Simulation summary

[PET-OMat-S (machine-learned potential)] Ni2Ru2Al5Si3 (Fmm2): G_Hill = 32.52 GPa, Young's modulus (Voigt–Reuss–Hill average) = 90.27 GPa, polycrystalline Poisson's ratio ν (Hill average) = 0.388, polycrystalline P-wave velocity = 6.005 km s⁻¹, transverse wave speed c_T in a polycrystalline solid = 2.571 km s⁻¹, Debye temperature from elastic wave velocities = 349.6 K
[HSE] Cd3HgS4 (Amm2), (010) in-plane biaxial strain of -0.75%: calculated smallest direct gap = 1.771 eV, optical transition energy (median) = 6.709 eV, strain energy per atom = 0.918 meV per atom, ⟨σ_∥⟩ (tension positive) = -0.628 GPa
[HSE] ZrPt4S7Se3 (P3m1), -0.8% biaxial strain in the (0001) plane: calculated smallest direct gap = 1.272 eV
[HSE] Fr3HI2 (P-3m1): bulk modulus B_0 = 8 GPa
[GGA-PBEsol] Hg2Mg2STe3 (Pmmm): electronic DOS in a window of about ±0.2 eV centered on the Fermi energy = 0.252 states/eV per atom
[BEEF-vdW] Pd3CuO (Pm-3m) (remark: without LO-TO splitting): highest optical phonon frequency at Γ = 512 cm^-1
[GGA-PBEsol] Sr2Zn3Al (P-6m2), (11-20) in-plane biaxial strain of -1%: electronic DOS in a window of about ±0.2 eV centered on the Fermi energy = 0.662 states/eV per atom, ⟨σ_∥⟩ (tension positive) = -0.833 GPa
[PET-OMat-S (machine-learned potential)] Lu2TeS (R-3m): elastic tensor component C44 = 57.29 GPa, polycrystalline Poisson's ratio ν (Hill average) = 0.304, polycrystalline P-wave velocity = 3.748 km s⁻¹, transverse wave speed c_T in a polycrystalline solid = 1.987 km s⁻¹, Debye temperature from elastic wave velocities = 231.2 K
[r²SCAN] Ti2TaCu6 (P6/mmm), external pressure of 6 GPa: volumetric change = -3.373 %
[MS-B86bl] Cd3CaO4 (Cmmm): cell volume per atom = 13.7 Å³ per atom
[WC] Sr2RuS4 (I4/mmm), external pressure of 4 GPa: electronic DOS in a window of about ±0.2 eV centered on the Fermi energy = 0.667 states/eV per atom
[vdW-DF-cx] Ca3In2O6 (I4/mmm): CBM effective mass = 0.29 m0